formula & space group & system & functional & result \\
\hline
ordered Sn$_{0.25}$Si$_{0.75}$ & P3m1, No. 156 & P = 2 GPa & GGA-PBEsol & lattice parameter a 3.980 Å; unit-cell parameter c 6.619 Å; density 3.711 g/cm^3; mean nearest-neighbour (NN) spacing 2.399 Å; distance from tin to the closest atom in its first coordination shell 2.505 Å; longest center-to-vertex distance in the Sn coordination polyhedron 2.572 Å \\
Fe2 O6 Pb1 Ti1 & R3, No. 146 & - & GGA-PBEsol & lattice parameter a 5.256 Å; unit-cell parameter c 14.03 Å; density 6.867 g/cm^3; mean nearest-neighbour (NN) spacing 1.982 Å \\
In1 Na1 O1 & P4/mmm, No. 123 & biaxial ε$_∥$ = +2%, (001) plane & GGA-PBEsol & lattice parameter a 3.414 Å; unit-cell parameter c 4.429 Å; density 4.949 g/cm^3; mean nearest-neighbour (NN) spacing 2.281 Å; distance from sodium to the closest atom in its first coordination shell 2.414 Å; longest center-to-vertex distance in the Na coordination polyhedron 2.414 Å \\
Pb1 Se2 Zn1 & R3m, No. 160 & - & GGA-PBEsol & lattice parameter a 4.057 Å; unit-cell parameter c 24.49 Å; density 6.145 g/cm^3; mean nearest-neighbour (NN) spacing 2.560 Å; distance from lead to the closest atom in its first coordination shell 2.815 Å; longest center-to-vertex distance in the Pb coordination polyhedron 2.815 Å \\